DFT results

| compound | space group | system | functional | result |
|---|---|---|---|---|
| InAlPSb | Pmm2 | +1.5% shear strain between [010] and [100] | DFT-PBE | minimum optical phonon frequency ω<sub>min</sub> at the Γ point (imaginary modes negative) 65.39 cm⁻¹ |
| Cs2AuMnCl6 | P-3m1 | at 4 GPa | DFT-PBE | electronic density of states near the Fermi level (within about 0.2 eV) 0.382 states/eV per atom; spin polarization near E<sub>F</sub> 75.20 %; highest spin magnetic moment among all atomic sites 3.935 μB |
| PdNi<sub>6</sub>Cu<sub>2</sub>Sn<sub>3</sub> | P-3m1 | at 4.5 GPa | WC | electronic density of states near the Fermi level (within about 0.4 eV) 0.544 states/eV per atom |
| In3GaAlSb5 | P1 | P1 order with 47% unlike pairs | DFT-PBE | formation energy from the elements -0.13 eV/atom |
| ordered Ga<sub>0.5</sub>Al<sub>0.5</sub>P | Pmn2<sub>1</sub> | - | r²SCAN+D4 | mean atomic volume 20.2 A^3/atom |
| GeVCSn | P3m1 | - | PET-OMat-S (machine-learned potential) | mean atomic volume 18.6 A^3/atom |
| LaAlRu | Imma | +1.5% biaxial strain in the (001) plane | DFT-PBE | mean atomic volume 20.5 A^3/atom |
| ordered Mg<sub>0.5</sub>Cd<sub>0.5</sub>Se | P3m1 | on the lattice of MgZnSe2 | DFT (LDA) | nearest-neighbor distance averaged over all atoms 2.466 Å; ⟨d<sub>NN</sub>⟩ (Cd site, 4-fold coordination) 2.518 Å |